Calculated properties

r2SCAN meta-GGA gives Ba2Pt4Zn3In (space group P-4m2, tetragonal) an imaginary part of the dielectric constant due to interband transitions at 0.5 eV of 52, an imaginary part of the dielectric constant due to interband transitions at 0.75 eV of 31, an imaginary part of the dielectric constant due to interband transitions at 1 eV of 30, an imaginary part of the dielectric constant due to interband transitions at 1.25 eV of 31, an imaginary part of the dielectric constant due to interband transitions at 1.5 eV of 28 and an imaginary part of the dielectric constant due to interband transitions at 2 eV of 14.

r2SCAN+rVV10 gives Y3AsTe2 (space group Immm, orthorhombic) an energy width ΔE of the hyperbolic window of 0.00 eV and an average interband ε₂ between 800 and 2500 nm of 6.1.

r2SCAN meta-GGA predicts that Hf2V3Ga4 (space group P2_1/c, monoclinic) has a Ga 4p electron count per atom (filled states) of 2.5 and a normalized first moment of the occupied Ga 4p projected density of states about E_F of -2.76 eV.

r2SCAN meta-GGA gives Sr2NiZnGa2 (space group Ibam, orthorhombic) a g(E_F) of 0.63 per eV per atom.

r2SCAN+U shifted to the HSE06 gap predicts that Na2VF6 (space group C2/m) has an optical absorption edge at 1 μm⁻¹ (direct transitions only) of 3.46 eV, a calculated absorption onset energy minus bandgap of 0.18 eV, an optical absorption edge at 10 μm⁻¹ (direct transitions only) of 6.08 eV, a linear absorption coefficient (direct transitions, 589 nm) of 0.00 per μm and an ideal PCE at 0.5 μm absorber thickness (direct transitions only) of 0.6 %.

r2SCAN meta-GGA predicts that Hf2ZrAlN (space group Cmcm) has an elastic constant C11 of 294 GPa, an elastic constant C12 of 99.8 GPa, an elastic constant C13 of 106 GPa, an elastic constant C22 of 259 GPa, an elastic constant C23 of 90.6 GPa and an elastic constant C33 of 277 GPa.

r2SCAN meta-GGA predicts that Ca8PdAg2 (space group C2/m) has an average Bader volume per Ca atom of 20.1 Å3, an average Bader volume per Pd atom of 64.0 Å3 and an average Bader volume per Ag atom of 60.0 Å3.

r2SCAN meta-GGA gives Sr2Pd3Ge2 (space group C2/m) an elastic constant C11 of 107 GPa, an elastic constant C12 of 42.3 GPa, an elastic constant C13 of 32.0 GPa, an elastic constant C22 of 115 GPa, an elastic constant C23 of 42.0 GPa and an elastic constant C33 of 131 GPa.

r2SCAN meta-GGA predicts that Yb3InC (space group Pm-3m, cubic) has an imaginary part of the dielectric constant due to interband transitions at 3 eV of 11 and an imaginary part of the dielectric constant due to interband transitions at 5 eV of 5.1.

r2SCAN meta-GGA predicts that La2Pd2Ga3 (space group C2/m) has an optical reflectivity R at 450 nm of 53 %, an optical reflectivity R at 550 nm of 57 %, an optical reflectivity R at 633 nm of 60 % and an optical reflectivity R at 650 nm of 61 %.

r2SCAN meta-GGA predicts that Ca2LaRh (space group Cmcm, orthorhombic) has a Ca 3d PDOS at E_F (states/eV/Ca atom) of 0.30, a La 5d PDOS at E_F (states/eV/La atom) of 0.77, a La 4f PDOS at E_F (states/eV/La atom) of 0.032 and a Rh 4d PDOS at E_F (states/eV/Rh atom) of 0.14.

r2SCAN+rVV10 predicts that vacancy-ordered double perovskite Cs2TeBr6 has an electron effective mass of 0.43 m₀.

r2SCAN+rVV10 gives Ba2PbB2S6 (space group C2/m, monoclinic) a hull distance of 50 meV/atom, an E_coh per atom of 4.80 eV atom⁻¹, a ρ_calc of 4.27 g cm⁻³ and a SOC-corrected formation energy of -1.262 eV atom⁻¹.

r2SCAN meta-GGA predicts that rippite (KNbSi2O7) has a V_zz at the K nucleus of -0.61 ×10²¹ V/m², a η_Q(K) of 0.17, a magnitude of C_Q(K) of 0.884 MHz and a position of the highest-frequency peak in the potassium NQR spectrum of 0.444 MHz.

r2SCAN+U shifted to the HSE06 gap predicts that CuCrAsO6 (space group P4_2nm, tetragonal) has an ordinary index n_o at 589 nm (E ⊥ c) of 2.89 and a n_c(589 nm) of 2.83.

r2SCAN meta-GGA predicts that LaPd2SnSb (space group P4/nmm, tetragonal) has a Sb 5p PDOS at E_F (states/eV/Sb atom) of 0.45.

r2SCAN meta-GGA predicts that Li4FeN2 (space group P-1, triclinic) has a V_zz at the Fe nucleus of -16.7 ×10²¹ V/m² and a η_Q(Fe) of 0.52.

r2SCAN meta-GGA gives EuPd (space group Cmcm, orthorhombic) (remark: metallic, and in good metals electrons carry most of the heat) a K/G of 2.35, a v_l of 3.16 km s⁻¹, a v_t of 1.64 km s⁻¹, a mean sound velocity v_m of 1.84 km s⁻¹, a T_D of 188 K and a lower limit of lattice thermal conductivity of 0.42 W/m·K.

r2SCAN+rVV10 gives C6H8BrNO (space group P2_1/c, monoclinic) an n-type DOS effective mass of 4.5 m₀, a conduction band effective density of states N_c at 300 K of 2.4e+20 per cm³, a ΔE to next CB of 0.00 eV, an effective mass of holes of 3.6 m₀, a hole DOS mass m_dh of 5.3 m₀ and a valence-band effective DOS at 300 K of 3.1e+20 per cm³.

r2SCAN meta-GGA predicts that Sr2Mg2Pt (space group C2/c, monoclinic) has a distance between the nearest magnesium and platinum atoms of 2.69 Å and a distance between the nearest strontium and platinum atoms of 3.18 Å.

r2SCAN+U gives RbCuGaF6 (space group C2) a distance between the nearest gallium and fluorine atoms of 1.85 Å, a distance between the nearest copper and fluorine atoms of 1.93 Å and a distance between the nearest rubidium and fluorine atoms of 2.79 Å.

r2SCAN meta-GGA gives BaCu3Sb2 (space group C2/m, monoclinic) a ΔE_f of -0.41 eV atom⁻¹.

r2SCAN meta-GGA gives YCrPoO6 (space group P-31c, trigonal) an n-type DOS effective mass of 7.9 m₀, a conduction band effective density of states N_c at 300 K of 5.6e+20 per cm³, an energy difference from the first conduction band to the next with the same spin of 0.00 eV, an effective mass of holes of 3.0 m₀, a hole DOS mass m_dh of 5.2 m₀ and a valence-band effective DOS at 300 K of 3e+20 per cm³.

r2SCAN meta-GGA predicts that Ta4Nb3Co6 (space group R-3m) has a mean atomic volume of 14.3 Å^3/atom.